Calculated properties

compound & space group & system & theory & remark & result \\
\hline
orthorhombic TaV$_{2}$Si$_{6}$ & C222 & (001) plane strained biaxially by +3%, remaining dimensions unchanged & vdW-DF3-opt2 & - & density of states within about 0.2 eV of the Fermi energy 0.478 states/eV per atom; strain energy per atom 29.16 meV per atom; average in-plane normal stress (+ tensile, − compressive) 10.78 GPa \\
rhombohedral Sc$_{4}$Ag$_{2}$TlAl & R$\bar{3}$m & - & r²SCAN & - & density of states within about 0.2 eV of the Fermi energy 0.653 states/eV per atom \\
hexagonal ReCo$_{3}$ & P6$_{3}$/mmc & at the lattice parameters of ReIr$_{3}$ & optB88-vdW & doubtful & density of states within about 0.2 eV of the Fermi energy 1.266 states/eV per atom \\
TiSnS2Se2 & Cm & - & r2SCAN-L & - & density of states within about 0.2 eV of the Fermi energy 0.216 states/eV per atom \\
tetragonal Cu$_{2}$Te & P4/nmm & - & r2SCAN+D3(BJ) & - & density of states within about 0.2 eV of the Fermi energy 0.227 states/eV per atom; energy relative to the C2/m phase 83.86 meV per atom \\
orthorhombic YCo & Cmcm & uniaxial strain ∥ [100]: -3%, transverse dimensions constant & HSE06 & - & density of states within about 0.2 eV of the Fermi energy 0.454 states/eV per atom; mean magnitude of the group velocity on the Fermi surface 4.225 10⁵ m/s \\
trigonal SnHfMoSe$_{6}$ & P3m1 & - & optB88-vdW & - & density of states within about 0.2 eV of the Fermi energy 0.257 states/eV per atom \\
trigonal Hf$_{2}$W$_{7}$ & P$\bar{3}$m1 & (0001) plane strained biaxially by -3%, remaining dimensions unchanged & r²SCAN & - & density of states within about 0.2 eV of the Fermi energy 0.592 states/eV per atom; average in-plane normal stress (+ tensile, − compressive) -19.19 GPa \\
tetragonal Hf$_{2}$MoPt & P4/mmm & - & HSE06 & - & density of states within about 0.2 eV of the Fermi energy 0.519 states/eV per atom; mean magnitude of the group velocity on the Fermi surface 5.203 10⁵ m/s; VRH shear modulus G 63.41 GPa; polycrystalline Young's modulus (Hill) 170.3 GPa; second-order elastic constant C$_{11}$ 284.8 GPa; second-order elastic constant C$_{12}$ 154.4 GPa \\
hexagonal Sc$_{3}$CoIn & P6$_{3}$/mmc & - & WC & - & density of states within about 0.2 eV of the Fermi energy 0.976 states/eV per atom \\
CdZnO2 & I41/amd & - & LDA & - & density of states within about 0.2 eV of the Fermi energy 0.107 states/eV per atom \\
orthorhombic Fe$_{2}$Pd$_{3}$Pt$_{2}$Ni & Amm2 & - & PBEsol+SOC & - & density of states within about 0.2 eV of the Fermi energy 1.009 states/eV per atom; maximum site-projected spin moment 2.910 Bohr magnetons; maximum on-site orbital magnetic moment (absolute value) 0.067 Bohr magnetons \\
MgAuAs & P63/mmc & - & revTPSS & doubtful & density of states within about 0.2 eV of the Fermi energy 0.255 states/eV per atom \\
orthorhombic Co$_{2}$Pd$_{2}$Cu$_{3}$ & Imm2 & uniaxial strain ∥ [100]: +2%, transverse dimensions constant & PBEsol & - & density of states within about 0.2 eV of the Fermi energy 1.066 states/eV per atom; spin polarisation near the Fermi level -69.79 %; maximum site-projected spin moment 1.858 Bohr magnetons; strain energy per atom 4.568 meV per atom; uniaxial stress (tension positive) 5.748 GPa \\
orthorhombic PbHgSe$_{2}$ & Amm2 & - & vdW-DF3-opt2 & - & density of states within about 0.2 eV of the Fermi energy 0.382 states/eV per atom; mean magnitude of the group velocity on the Fermi surface 3.838 10⁵ m/s \\
cubic PtLi$_{7}$ & Fm$\bar{3}$m & at the lattice parameters of PtAg$_{7}$ & rMS-RPBEl & - & density of states within about 0.2 eV of the Fermi energy 0.368 states/eV per atom \\